Computed values

Co8O2(AsO6)(AsO4)2 [P-1, No. 2] | DFT-HSE06 | HSE06 band gap 1.78 eV
EuIrCu [Imma, No. 74] | DFT-r2SCAN | total magnetic moment per atom 2.25 μB/atom
Ag2CrO2 [P-3m1] | r2SCAN+rVV10 | volume 12.8 A^3/atom
Pb3S2I2 [R-3m, No. 166] | DD-r2SCANH with spin-orbit coupling | calculated energy band gap 1.10 eV
K2Cu2TeO6 [C2/m, No. 12] | DFT-r2SCAN | density ρ 4.53 g/cm3 | energy above the convex hull of competing phases 13 meV per atom | cohesive energy per atom 3.87 eV/atom
Sr2CrCl6 [P-1, No. 2] | r2SCAN+rVV10 | density ρ 3.26 g/cm3 | cohesive energy per atom 4.11 eV/atom
bismuth oxysulfide [Pnnm, No. 58] | r2SCAN+rVV10 | formation enthalpy -1.11 eV/atom
potassium manganese chloride [Pnma, No. 62] | r2SCAN+U+rVV10 | calculated energy band gap 4.03 eV
Ba2RuH6 [Fm-3m, No. 225] | DFT-r2SCAN | volume 14.4 A^3/atom
gamma-CsPbI3 [Pnma] | r2SCAN+rVV10 (remark: the crystal is unstable) | energy required to liberate iodine as a solid 1.12 eV per I atom
Fe3CoPt2 [P4/mmm, No. 123] | DFT-PBE | largest local moment 3.02 μB | magnetization 0.63 T | spin polarization ratio at the Fermi energy (absolute value) 13 % | lowest energy among non-FM spin configurations, referenced to FM -1 meV per magnetic atom
K2MnBr6 [Fm-3m, No. 225] | DFT-PBE | density ρ 3.54 g/cm3 | cohesive energy per atom 2.69 eV/atom